DFT results

We ran PBEsol on Gd,F-codoped polar orthorhombic HfO2 (Pca2₁) with Gd on 12.5% of cation sites and F on 6.25% of anion sites (0 GPa, Hf28Gd4O60F4 quasirandom supercell, single configuration, single domain, 1-axis on the long axis, 3-axis on the polarization vector as defined from cubic fluorite) (remark: not checked against measurements) and found that its piezoelectric stress constant e33 is -1.15 C m⁻², its piezoelectric stress constant e31 is -1.09 C m⁻², its piezoelectric stress constant e32 is -1.12 C m⁻², its piezoelectric stress constant e15 is -0.13 C m⁻² and its piezoelectric stress constant e24 is 0.68 C m⁻². We ran PBEsol on Ge/Sn co-substituted Pca2₁ ZrO2 (Ge on 3.12% of cation sites, Sn on 3.12% of cation sites) (0 GPa, Zr30GeSnO64 quasirandom supercell, single configuration, single domain, 1-axis on the long axis, 3-axis on the polarization vector as defined from cubic fluorite) (remark: not checked against measurements) and found that its piezoelectric stress constant e33 is -1.85 C m⁻², its piezoelectric stress constant e31 is -2.23 C m⁻², its piezoelectric stress constant e32 is -2.04 C m⁻², its piezoelectric stress constant e15 is -0.36 C m⁻² and its piezoelectric stress constant e24 is 0.81 C m⁻². We ran r2SCAN on Ge-doped wurtzite ZnO with Ge on 2.08% of cation sites and charge-compensating vacancies on 2.08% of cation sites (zero pressure, one Zn46GeO48 SQS, single-domain state) (remark: not checked against measurements) and found that its piezoelectric stress constant e33 is 1.24 C m⁻², its piezoelectric stress constant e31 is -0.64 C m⁻², its piezoelectric stress constant e15 is -0.49 C m⁻² and its piezoelectric modulus e31,f of a laterally clamped film is -1.26 C m⁻². We ran LDA on polar orthorhombic (Pca21) Hf0.75Zr0.25O2 with Y on 12.5% of the cation sites and compensating vacancies on 3.12% of the O sites (stress-free, one quasi-random Hf21Zr7Y4O62 cell, single domain, axis 1 the long one and 3 along the polarization as counted from fluorite) (remark: not checked against measurements) and found that its piezoelectric stress constant e33 is -0.81 C m⁻², its piezoelectric stress constant e31 is 0.27 C m⁻², its piezoelectric stress constant e32 is -0.98 C m⁻², its piezoelectric stress constant e15 is 0.28 C m⁻² and its piezoelectric stress constant e24 is 0.83 C m⁻². When B4 Al0.67Sc0.33N with 8.33% As occupancy of the anion site (zero pressure, one Al32Sc16N44As4 SQS, single-domain state) is calculated with PBEsol (remark: not checked against measurements), the piezoelectric stress constant e33 is 1.79 C m⁻², the piezoelectric stress constant e31 is -0.57 C m⁻², the piezoelectric stress constant e15 is -0.25 C m⁻² and the piezoelectric modulus e31,f of a laterally clamped film is -1.43 C m⁻². We ran HSE06 on Y,H-codoped polar orthorhombic Hf0.5Zr0.5O2 (Pca2₁) with Y on 6.25% of cation sites and H on 3.12% of anion sites (0 GPa, Hf15Zr15Y2O62H2 quasirandom supercell, single configuration, single domain, 1-axis on the long axis, 3-axis on the polarization vector as defined from cubic fluorite) (remark: not checked against measurements) and found that its piezoelectric stress constant e33 is -1.22 C m⁻², its piezoelectric stress constant e31 is -1.69 C m⁻², its piezoelectric stress constant e32 is -1.49 C m⁻², its piezoelectric stress constant e15 is -0.26 C m⁻² and its piezoelectric stress constant e24 is 0.54 C m⁻². When polar orthorhombic (Pca21) Hf0.5Zr0.5O2 with Ga on 3.12% of the cation sites and P on 3.12% of the cation sites (stress-free, one quasi-random Hf15Zr15GaPO64 cell, single domain, axis 1 the long one and 3 along the polarization as counted from fluorite) is calculated with HSE06 (remark: not checked against measurements), the piezoelectric stress constant e33 is -1.60 C m⁻², the piezoelectric stress constant e31 is -2.69 C m⁻², the piezoelectric stress constant e32 is -2.02 C m⁻², the piezoelectric stress constant e15 is -0.36 C m⁻² and the piezoelectric stress constant e24 is 0.58 C m⁻². When Sr/Ta co-substituted Pca2₁ Hf0.5Zr0.5O2 (Sr on 6.25% of cation sites, Ta on 12.5% of cation sites) (0 GPa, Hf13Zr13Ta4Sr2O64 quasirandom supercell, single configuration, single domain, 1-axis on the long axis, 3-axis on the polarization vector as defined from cubic fluorite) is calculated with LDA (remark: not checked against measurements), the piezoelectric stress constant e33 is -1.22 C m⁻², the piezoelectric stress constant e31 is -1.30 C m⁻², the piezoelectric stress constant e32 is -1.74 C m⁻², the piezoelectric stress constant e15 is -0.03 C m⁻² and the piezoelectric stress constant e24 is 0.99 C m⁻². We ran PBEsol on polar orthorhombic (Pca21) Hf0.5Zr0.5O2 with Tm on 12.5% of the cation sites and compensating vacancies on 3.12% of the O sites (stress-free, one quasi-random Hf14Zr14Tm4O62 cell, single domain, axis 1 the long one and 3 along the polarization as counted from fluorite) (remark: not checked against measurements; functionals disagree widely) and found that its piezoelectric stress constant e33 is -0.59 C m⁻². We ran r2SCAN+rVV10 on polar orthorhombic (Pca21) Hf0.5Zr0.5O2 with Sc on 3.12% of the cation sites and F on 1.56% of the anion sites (stress-free, one quasi-random Zr16Hf15ScO63F cell, single domain, axis 1 the long one and 3 along the polarization as counted from fluorite) (remark: not checked against measurements) and found that its piezoelectric stress constant e33 is -1.46 C m⁻², its piezoelectric stress constant e31 is -1.57 C m⁻², its piezoelectric stress constant e32 is -1.62 C m⁻², its piezoelectric stress constant e15 is -0.25 C m⁻² and its piezoelectric stress constant e24 is 0.65 C m⁻². When Al/W co-substituted Pca2₁ HfO2 (Al on 6.25% of cation sites, W on 3.12% of cation sites) (0 GPa, Hf29Al2WO64 quasirandom supercell, single configuration, single domain, 1-axis on the long axis, 3-axis on the polarization vector as defined from cubic fluorite) is calculated with r2SCAN+rVV10 (remark: not checked against measurements), the piezoelectric stress constant e33 is -1.72 C m⁻², the piezoelectric stress constant e31 is -2.59 C m⁻², the piezoelectric stress constant e32 is -1.80 C m⁻², the piezoelectric stress constant e15 is -0.44 C m⁻² and the piezoelectric stress constant e24 is 0.67 C m⁻².